Crystal, Space group, measured, Theory, Result
Y2Cu3ZnGa4, P-4m2, -, r2SCAN, Bader volume averaged over Y sites 16.0 Å³; Bader volume averaged over Cu sites 16.7 Å³; Bader volume averaged over Zn sites 16.2 Å³; Bader volume averaged over Ga sites 18.0 Å³
YBiS3, P21/m, -, r2SCAN+rVV10, "hole effective mass perpendicular to the bc plane 0.43 mₑ; hole eff. mass (c direction) 0.94 mₑ; m*h,b 1.7 mₑ"
LiYbPd2Sn4, Amm2, -, r2SCAN, ħω_p 4.28 eV; RMS Fermi velocity 6.02 ×10⁵ m/s; ρλ 16.8 ×10⁻¹⁶ Ω m²; lowest plasma frequency ωp 4.10 eV; maximum plasma frequency 4.43 eV; electrical resistivity times electron mean free path (ρ·λ) for transport along the best axis 16.0 ×10⁻¹⁶ Ω m²
gamma-TiH, P42/mmc, -, r2SCAN, bulk modulus B 137 GPa
Ti4NiGa3, Pmm2, -, r2SCAN, nearest-neighbour bond length d(Ti–Ni) 2.47 Å; nearest-neighbour bond length d(Ni–Ga) 2.49 Å; first-neighbor distance r(Ga–Ga) 2.53 Å; nearest-neighbour bond length d(Ti–Ga) 2.65 Å
Gd2Ni2Al, Immm, -, r2SCAN, Bader volume averaged over Gd sites 18.7 Å³; Bader volume averaged over Ni sites 20.6 Å³; Bader volume averaged over Al sites 16.0 Å³
CoW2Cl10, Cc, -, r2SCAN+U+rVV10, bandgap pressure coefficient αP -64.6 meV/GPa; computed volumetric deformation potential of the energy gap 1.05 eV; computed rate of change of the minimum vertical gap with the natural logarithm of volume 1.14 eV; d ln M/d ln V 0.02; K 16.3 GPa
Ra2AcBiO6, R-3, -, r2SCAN, computed bandgap energy 2.61 eV
Ca2TeSe, R-3m, -, r2SCAN+rVV10, mh* (ab plane) 0.51 mₑ; hole eff. mass (c direction) 0.97 mₑ
Cs2Sr3Br8, C2/m, -, r2SCAN+rVV10, mean atomic volume 44.3 Å^3/atom
Y5RhPd2, Pbam, -, r2SCAN, Im ε_inter at ħω = 0.5 eV 76; Im ε_inter at ħω = 0.75 eV 49; Im ε_inter at ħω = 1 eV 32; Im ε_inter at ħω = 1.25 eV 26; Im ε_inter at ħω = 1.5 eV 22; Im ε_inter at ħω = 2 eV 14
ZrTe3, Cmcm, "ZrTe3 (monoclinic, P21/m): band gap = 0 eV (a metal, no gap)", HSE06, computed bandgap energy 0.00 eV
Ag10In6Ga, P-31m, -, r2SCAN, absolute value of the nuclear quadrupole coupling constant of gallium 8.47 MHz; highest NQR transition frequency for Ga 4.23 MHz
Y4NiS3, P2/c, -, r2SCAN, electric field gradient Vzz at Ni -2.30 ×10²¹ V/m²; Ni quadrupolar asymmetry parameter ηQ 0.70; absolute value of the nuclear quadrupole coupling constant of nickel 9.00 MHz; highest NQR transition frequency for Ni 4.86 MHz
Zr2PdSb, P21/m, -, r2SCAN, g(EF) 0.65 per eV per atom
Mn(NH3)2Cl2, C2/m, -, HSE06, computed min. direct gap 5.03 eV